| Compound | Symmetry | Theory | Remark | Alloy formation enthalpy from the P4/mmm parent compounds W3MoO12 and Te3MoO12 [meV atom⁻¹] |
|---|---|---|---|---|
| WTe2MoO12 | P4/mmm | MACE-MPA-0 (machine-learned potential) | doubtful: the cell and its end members may not have kept one structure | -32.58 |